{"compound": "a-InGaZnO₄", "system": "O atom (bonded to 1 In and 3 Ga; 3.44 Å from the defect) at interstitial H (charge -1; as a hydroxyl; nearest metals Ga at 2.3 Å, Ga at 2.4 Å, Ga at 2.7 Å, Zn at 2.7 Å and Zn at 2.7 Å)", "method": "DFT-r2SCAN", "remark": "such values missed their lab check; a learned potential made the glass; the structure isn't a minimum in HSE06; it may ionize in a larger cell; metals trap two of the electrons, and in HSE06 such forms are almost never as stable as charge +1; includes a lasting rearrangement of the glass", "¹⁷O quadrupole coupling constant (C_Q) [MHz]": -3.83, "EFG asymmetry parameter η": 0.52}